Q: What does HSE06 give for interstitial H near the interface of HfO2 on GaAs(110) (1.7 Å into the amorphous HfO2 from interface 2, the lower (110) face of GaAs against HfO2, bonded to 1 O at charge +1, bonded to 1 Ga + 1 Hf at charge -1) (remark: one site in one model; one charge is only metastable; the H stays a proton, with its electrons on the stack's own atoms; this method missed its lab check)?
A: The vertical transition level relative to the valence band maximum of GaAs, q = 0 → +1 is 0.92 eV, the lattice relaxation energy following the vertical 0 → +1 transition is 0.65 eV and the configuration-coordinate difference ΔQ between the +1 and 0 charge states is 5.5 amu^½ Å.

Q: What does HSE06 give for As replacing Ga near the interface of Al₂O₃ on As-terminated GaAs(001) (5.2 Å into the GaAs from interface 2, the lower As-terminated (001) face of GaAs against Al2O3, at a site bonded to 4 As) (remark: one site in one model; this method missed its lab check)?
A: The vertical transition level relative to the valence band maximum of GaAs, q = +1 → 0 is 0.78 eV, the lattice relaxation energy following the vertical +1 → 0 transition is 0.15 eV, the vertical transition level relative to the valence band maximum of GaAs, q = 0 → +1 is 0.48 eV, the lattice relaxation energy following the vertical 0 → +1 transition is 0.15 eV and the configuration-coordinate difference ΔQ between the +1 and 0 charge states is 2.5 amu^½ Å.